Computed values

formula, space group, case, theory, result, expt.
ilmenite-type MnNiO3, -, -2% biaxial strain parallel to (0001), optB88-vdW+U, largest spin moment on one atom 2.882 μB, "unstrained MnNiO3 (R-3): ordered moment 2.2 μB (for Mn, neutron diffraction)"
Cs2MoOF5, "I4mm, No. 107", -1.2% biaxial strain parallel to (001), HSE06, "largest spin moment on one atom 0.534 μB; energy relative to the unstrained cell 0.427 meV/atom; mean in-plane stress, positive in tension -0.261 GPa", -